Simulation summary

1. Mg₃Ga₂Al, (010) thin film, ~7 Å slab cut parallel to {001} of the tetragonal parent structure, with Cd occupying the outermost Mg sites: r²SCAN (remark: doubtful) work function 4.16 eV
2. CaIrSn(100) surface (P4/nmm, tetragonal), film thickness 11.0 Å: r²SCAN work function 3.44 eV
3. YSc2Al (P4mm), (110) surface, 9.4 Å film: HSE work function 3.09 eV
4. VSiSb(100) surface (P4/nmm, tetragonal), film thickness 7.0 Å: r²SCAN+rVV10 work function 4.39 eV
5. Ti₂CuAl₄(112̄0) surface (R3m, rhombohedral), film thickness 4.2 Å: r²SCAN (remark: doubtful: the cells may differ in a second way, such as a distortion that only some of them made, so their differences needn't come from the stated change) work function 4.07 eV
6. CrAg₈(001) surface (I4/mmm, tetragonal), film thickness 6.1 Å: HSE work function 4.11 eV
7. Mg₃RhCu₂In₃(101̄0) surface (P6̄2m, hexagonal), film thickness 6.6 Å: HSE (remark: doubtful) work function 4.11 eV
8. UAu₂(101̄0) surface (P6/mmm, hexagonal), film thickness 8.3 Å: GAM (remark: not the ground state) work function 4.49 eV